First-principles data

formula	space group	functional	G [GPa]	modulus of elasticity [GPa]	negative ratio of transverse to axial strain	mass per unit volume [g cm⁻³]	bulk modulus B [GPa]	universal anisotropic index
Ba5SrIn6	#71	r2SCAN meta-GGA	15.3	37.8	0.24	5.32	23.8	0.79